Computed values

Cd2MgS8Zn5 (P3m1); PBEsol (remark: without LO-TO splitting); top optical phonon: 394 cm⁻¹
Co2FeAl (P4/mmm); PET-OMat-S (machine-learned potential) (remark: without LO-TO splitting); top optical phonon: 363 cm⁻¹